Calculated properties

(110) cubic MnCu2Ga surface [No. 225], 4.1 Å film; PBEsol+DMFT; theoretical VBM–CBM gap 0.00 eV
SrOs2O6 [P-31m], (10-11) surface, 3.4 Å film; HISS+SOC; theoretical VBM–CBM gap 0.64 eV